When the etch step (*O)2Si(OH)2 + HF(g) → (*O)SiF(OH)2 + *OH (HF breaking the Si-O back bond, with a neighbouring group of the surface as the proton's relay) on OH-covered amorphous SiO$_{2}$ (4.1 nm⁻²) (Si site, starting Si-O bonds (Å): 1.60, 1.63, 1.64, 1.64, cell 1.45 nm²) is calculated with HSE06-D3(BJ)//r²SCAN+rVV10 (remark: not checked against measurements; one patch of a glass that a learned potential made; one site of one small amorphous model; the surface is metastable, as it has a lower form), the adsorption energy before reaction (negative if bound) is -0.74 eV.